B2Cu2S3Se in Pc, +1.5% uniaxial strain along [100] by r2SCAN -> theoretical smallest direct gap 1.857 eV
GePPt5 in P4/mmm, on the lattice of Pt5SnP by HSE06 -> electronic DOS in a window of about ±0.2 eV centered on the Fermi energy 0.322 states/eV per atom